Simulation summary

Formula & Symmetry & Method & Result \\
\hline
Bi2ZnTiO6 & Amm2 & r2SCAN meta-GGA & size of the Zn NMR quadrupolar coupling CQ 18.4 MHz; Zn NQR frequency ν_NQR (highest line) 4.97 MHz; electric field gradient Vzz at Ti 6.14 ×10²¹ V/m²; asymmetry parameter of the electric field gradient at Ti 0.63; size of the Ti NMR quadrupolar coupling CQ 36.7 MHz; Ti NQR frequency ν_NQR (highest line) 7.52 MHz \\
Pd3Sb2S2 & I213 & r2SCAN meta-GGA & size of the S NMR quadrupolar coupling CQ 0.220 MHz; S NQR frequency ν_NQR (highest line) 0.110 MHz \\
K3TaTeSe3 & R3m & r2SCAN+rVV10 & size of the Ta NMR quadrupolar coupling CQ 250 MHz; Ta NQR frequency ν_NQR (highest line) 53.5 MHz; electric field gradient Vzz at Te 11.2 ×10²¹ V/m²; asymmetry parameter of the electric field gradient at Te 0.00; electric field gradient Vzz at Se 3.34 ×10²¹ V/m²; asymmetry parameter of the electric field gradient at Se 0.18 \\
ScCu2In & P63/mmc & r2SCAN meta-GGA & size of the Cu NMR quadrupolar coupling CQ 15.1 MHz; Cu NQR frequency ν_NQR (highest line) 7.56 MHz; electric field gradient Vzz at In -4.74 ×10²¹ V/m²; asymmetry parameter of the electric field gradient at In 0.00; size of the In NMR quadrupolar coupling CQ 88.4 MHz; In NQR frequency ν_NQR (highest line) 14.7 MHz \\
Cd2OS & Cmc21 & r2SCAN meta-GGA & size of the S NMR quadrupolar coupling CQ 5.27 MHz; S NQR frequency ν_NQR (highest line) 2.71 MHz \\
Na3Bi2SbTe6 & C2/m & r2SCAN+rVV10 & size of the Sb NMR quadrupolar coupling CQ 19.3 MHz; Sb NQR frequency ν_NQR (highest line) 5.74 MHz \\
Lu2Cu2O2SeS & P4mm & r2SCAN meta-GGA & size of the S NMR quadrupolar coupling CQ 2.30 MHz; S NQR frequency ν_NQR (highest line) 1.15 MHz \\
C14H26MgO20S2 & P-1 & r2SCAN+rVV10 & size of the S NMR quadrupolar coupling CQ 3.61 MHz; S NQR frequency ν_NQR (highest line) 1.94 MHz \\
Ti3ZnIn2 & P4/mmm & r2SCAN meta-GGA & size of the In NMR quadrupolar coupling CQ 231 MHz; In NQR frequency ν_NQR (highest line) 38.5 MHz \\
TaNb3Ga2 & Cmmm & r2SCAN meta-GGA & size of the Ga NMR quadrupolar coupling CQ 7.53 MHz; Ga NQR frequency ν_NQR (highest line) 3.77 MHz \\
BaCaAs2O7 & P-1 & r2SCAN meta-GGA & size of the Ca NMR quadrupolar coupling CQ 3.53 MHz; Ca NQR frequency ν_NQR (highest line) 0.751 MHz \\
Ba2AlSbTe5 & Pnma & r2SCAN+rVV10 & size of the Al NMR quadrupolar coupling CQ 3.56 MHz; Al NQR frequency ν_NQR (highest line) 0.973 MHz; electric field gradient Vzz at Sb -14.8 ×10²¹ V/m²; asymmetry parameter of the electric field gradient at Sb 0.42; size of the Sb NMR quadrupolar coupling CQ 195 MHz; Sb NQR frequency ν_NQR (highest line) 56.6 MHz \\
Sr2Mg3Cd & R-3m & r2SCAN meta-GGA & size of the Mg NMR quadrupolar coupling CQ 0.785 MHz; Mg NQR frequency ν_NQR (highest line) 0.212 MHz; electric field gradient Vzz at Cd 1.07 ×10²¹ V/m²; asymmetry parameter of the electric field gradient at Cd 0.00 \\
La2PdAu3Al4 & P-4m2 & r2SCAN meta-GGA & size of the Pd NMR quadrupolar coupling CQ 31.9 MHz; Pd NQR frequency ν_NQR (highest line) 9.56 MHz \\
Ba2PdZn & R3m & r2SCAN+rVV10 & size of the Zn NMR quadrupolar coupling CQ 21.8 MHz; Zn NQR frequency ν_NQR (highest line) 6.55 MHz \\
VPt2Zn & P4/mmm & r2SCAN meta-GGA & size of the Zn NMR quadrupolar coupling CQ 2.25 MHz; Zn NQR frequency ν_NQR (highest line) 0.641 MHz \\